Computed values

| Formula | Symmetry | Case | Method | Result | measured |
|---|---|---|---|---|---|
| Al2Cu | C2/m, no. 12 | - | r2SCAN meta-GGA | a-axis lattice constant 8.650 Å; lattice parameter b 2.808 Å; cell length c 7.641 Å; crystal density 4.564 g/cm³; average nearest-neighbor distance ⟨dNN⟩ 2.624 Å; β (conventional cell) 112.9 deg | Al2Cu (θ, I4/mcm): density 4.36 g/cm³ |
| MgCu2In2S5 | Cm, no. 8 | - | HSE06 hybrid DFT | a-axis lattice constant 20.57 Å; lattice parameter b 3.970 Å; cell length c 5.541 Å; crystal density 4.123 g/cm³; average nearest-neighbor distance ⟨dNN⟩ 2.372 Å; β (conventional cell) 105.6 deg | - |
| Na2GeMoN4 | I-4, no. 82 | uniaxial strain ∥ [001]: -1.6% | r2SCAN meta-GGA | a-axis lattice constant 5.263 Å; cell length c 8.125 Å; crystal density 3.992 g/cm³; average nearest-neighbor distance ⟨dNN⟩ 2.000 Å; minimum first-shell distance around Ge 1.842 Å; longest Ge bond length in the first coordination shell 1.842 Å | - |
| WGe5C6 | C222, no. 21 | - | r2SCAN meta-GGA | a-axis lattice constant 4.604 Å; lattice parameter b 13.98 Å; cell length c 4.615 Å; crystal density 6.922 g/cm³; average nearest-neighbor distance ⟨dNN⟩ 1.999 Å; minimum first-shell distance around Ge 1.990 Å | - |